Calculations on HfGe3O8 (Amm2) with PBEsol yield a density of 7.003 g/cm³, a mean distance to the nearest neighbour of 1.851 Å, a lattice constant a of 3.632 Å, a lattice constant b of 6.112 Å, a lattice constant c of 11.20 Å and a mean distance from the Ge site to its 4 nearest neighbours of 1.866 Å.
With PBEsol, we obtain for Co₆CuAl intermetallic (P4/mmm) a density of 8.509 g/cm³, a mean distance to the nearest neighbour of 2.461 Å, a lattice constant a of 3.496 Å, a lattice constant c of 7.090 Å and a mean distance from the Co site to its 12 nearest neighbours of 2.484 Å.
Calculations on ScVO2Se2 (P-6m2) with PBE+D3(BJ) yield a density of 5.385 g/cm³, a mean distance to the nearest neighbour of 2.364 Å, a lattice constant a of 2.919 Å, a lattice constant c of 11.95 Å and a mean distance from the Sc site to its 12 nearest neighbours of 2.813 Å.
Calculations on B2 NbRu (Pm3̄m) with PBEsol yield a density of 10.44 g/cm³, a mean distance to the nearest neighbour of 2.716 Å, a lattice constant a of 3.137 Å and a mean distance from the Ru site to its 8 nearest neighbours of 2.716 Å. Measurements on it find a = 3.176 Å (β austenite, B2, high-temperature phase).